| compound | space group | system | functional | result |
|---|---|---|---|---|
| AlB2-type niobium diboride | P6/mmm | Ga at the Nb position, 12.5% Ga substitution | HSE06 | average DOS within approximately ±0.4 eV of the Fermi level 0.304 states/eV per atom |
| Fe3Co3Ni | R3m | (11-20) face, film 3.7 angstroms in thickness | PBEsol | specific surface energy 2.73 J/m² |
| CaZr4Zn5 | P4/mmm | (101) face, film 9.9 angstroms in thickness | r2SCAN+D3(BJ) | specific surface energy 2.00 J/m² |
| HfMn4In | F-43m | neutral In vacancy, 24-atom supercell | PBEsol+DMFT | largest paramagnetic-state d-shell local moment at long times 1.079 Bohr magnetons; maximum equal-time d-shell moment 2.296 Bohr magnetons |